DFT results

Within DFT (r2SCAN), Y₂Sc₄Si₃O₂ (space group #139) is found to have a shear modulus of 69.0 GPa, a Young's modulus of 170 GPa, a Poisson ratio of 0.23, a density of 3.84 g/cm³, a hydrostatic bulk modulus of 103 GPa and a universal anisotropy index of 0.20.